{"formula": "PdNbNO", "sg": "P4/nmm", "xc": "r2SCAN meta-GGA", "formation enthalpy [eV per atom]": -0.50}
{"formula": "BaSbO3", "sg": "C2/m", "case": "+0.75% axial strain in the [001] direction", "xc": "HSE06 hybrid DFT", "remark": "doubtful", "hole effective mass (harmonic mean over directions) [m_e]": 0.597}
{"formula": "ordered RbTe0.75Se0.25", "sg": "Pm", "case": "+3% (001) biaxial strain", "xc": "HSE06 hybrid DFT", "electron effective mass m* [m_e]": 0.65}
{"formula": "MnLaSbO6", "sg": "P312", "xc": "r²SCAN+rVV10", "calculated bandgap energy [eV]": 2.64}
{"formula": "SnZnAg2S3Te", "sg": "Cm", "case": "shear strain of +4.5% between the [100] and [010] directions", "xc": "SG4", "total energy per atom referenced to zero strain [meV per atom]": 1.173, "shear stress τ [GPa]": 0.347}
{"formula": "FePt5", "sg": "Cmmm", "case": "spins ferromagnetic", "xc": "DFT-LDA", "remark": "doubtful: it includes the strain energy of another functional's geometry", "formation enthalpy [eV per atom]": -0.12}
{"formula": "Ga6Al2Sc", "sg": "P6/mmm", "xc": "MACE-MPA-0 (machine-learned potential)", "remark": "doubtful: it relaxed to a cell whose proportions differ from the given one's by over 8%", "formation enthalpy [eV per atom]": -0.11}
{"formula": "NiTiHf", "sg": "Pnma", "xc": "DFT-LDA", "remark": "doubtful: the average over energy may be far from the value at the Fermi level itself, and can even change the other way", "DOS near EF (about ±0.4 eV) [states/eV per atom]": 0.971}